Simulation summary

Q: What does HSE give for a neutral vacant germanium site (Va(Ge)) in AgGeAsO5 (C2/c, #15) (32-atom cell, from the pure elements) (remark: doubtful: it includes the strain energy of another functional's geometry)?
A: The E_f is 8.95 eV.

Task: estimate the HSE result for a neutral Au-on-Te antisite in CsAuTeSe2 (C2/c) (30-atom cell, from the pure elements) (remark: doubtful: it includes the strain energy of another functional's geometry).
Answer: E_f 0.82 eV

Task: estimate the r2SCAN+SOC result for a neutral vacant selenium site (Va(Se)) (site 1 of 4) in Cd5HgSe4Te2 (Cm, #8) (36-atom cell, from the pure elements) (remark: doubtful: it includes the strain energy of another functional's geometry).
Answer: E_f 2.93 eV

Q: What does GGA-PBEsol give for a neutral vacant zinc site (Va(Zn)) (next to 1 Ca, 4 Ir and 5 Zn) in CaIr4Zn8 (I4/mmm, #139) (26-atom cell, from the pure elements)?
A: The E_f is 1.35 eV.

Task: estimate the AM05 result for a neutral interstitial carbon atom (C(i)) in trigonal BaSi2 (P-3m1, #164) (27-atom cell, Si-rich) (remark: doubtful: it includes the strain energy of another functional's geometry).
Answer: E_f 2.18 eV

Q: What does r2SCAN+rVV10 give for a neutral vacant silicon site (Va(Si)) (site 1 of 2) in Ge3Si2 (I-4m2, #119) (30-atom cell, Ge-rich)?
A: The E_f is 3.10 eV.

Task: estimate the HSE result for the neutral antimony self-interstitial (Sb(i)) in Ga6PSb5 (P3m1, #156) (36-atom cell, from the pure elements) (remark: doubtful: it includes the strain energy of another functional's geometry).
Answer: E_f 1.82 eV

Task: estimate the vdW-DF-cx result for a neutral vacant oxygen site (Va(O)) in Mg2GeO4 (Fddd, #70) (28-atom cell, from the pure elements) (remark: doubtful: it includes the strain energy of another functional's geometry).
Answer: E_f 3.64 eV

Q: What does SevenNet-l3i5 (machine-learned potential) give for a neutral interstitial copper atom (Cu(i)) in Ge2Si5C5Sn2 (R3m, #160) (42-atom cell, from the pure elements)?
A: The E_f is 1.43 eV.

Task: estimate the r²SCAN result for a neutral interstitial nitrogen atom (N(i)) in TaMnNi14 (P4/mmm, #123) (32-atom cell, from the pure elements) (remark: doubtful: it includes the strain energy of another functional's geometry).
Answer: E_f 0.80 eV

Task: estimate the HSE result for the neutral strontium self-interstitial (Sr(i)) in Li2SrSe2 (P-3m1, #164) (30-atom cell, from the pure elements) (remark: doubtful: it includes the strain energy of another functional's geometry).
Answer: E_f 3.17 eV

Task: estimate the HSE result for a neutral vacant aluminum site (Va(Al)) in In2Al2AsSb3 (P-4m2, #115) (32-atom cell, from the pure elements) (remark: doubtful: it includes the strain energy of another functional's geometry).
Answer: E_f 3.56 eV

Task: estimate the GGA-PBEsol result for a neutral As-on-Co antisite (12-fold site) in CrCo5As (P4/mmm) (28-atom cell, from the pure elements).
Answer: E_f 0.13 eV

Q: What does GGA-PBEsol give for a neutral interstitial hydrogen atom (H(i)) in Pd2InF8 (C2/m, #12) (33-atom cell, from the pure elements)?
A: The E_f is -0.76 eV.

Task: estimate the MACE-MPA-0 (machine-learned potential) result for a neutral Au vacancy in Heusler ZrAu2In (Fm-3m) (32-atom cell, from the pure elements).
Answer: E_f 0.93 eV

Task: estimate the MS-B86bl result for a neutral P vacancy in HfRh6SiP3 (P-6) (33-atom cell, from the pure elements) (remark: doubtful: it includes the strain energy of another functional's geometry).
Answer: E_f 2.81 eV